Calculated properties

crystal  symmetry  case  theory  ΔEf [eV atom⁻¹]  observed
SrCaThPo4  P2/m, monoclinic  -  r²SCAN  -1.4  -
HfSe  R-3m, rhombohedral  spin-unpolarized  r²SCAN+rVV10  -0.9  -
Ti8Rh7Bi8  F-43m, cubic  -  r²SCAN+rVV10  -0.5  -
stannite-type Cu2HgSiTe4  -  -  r²SCAN+rVV10  -0.1  -
Mo2Mn3Si  P63/mmc  -  PBEsol  -0.2  -
SrCaMoO5  P212121, orthorhombic  -  r²SCAN  -2.9  -
TiSn3O5  P2/c, monoclinic  -  r²SCAN+rVV10  -2.1  -
tetragonal WO3  P4/ncc  -  r²SCAN+rVV10  -2.3  WO3 (yellow, P21/c): formation enthalpy = -840 kJ/mol (298 K)
Mg2O(CN2)  C2/m, monoclinic  -  r²SCAN+rVV10  -1.5  -
ZnCoO2  P3m1  -  r²SCAN+U  -1.5  -
GaTiAsO6  Pc, monoclinic  -  r²SCAN+rVV10  -2.3  -
La4BiSbO10  Pnma, orthorhombic  spin-unpolarized  r²SCAN+rVV10  -3.0  -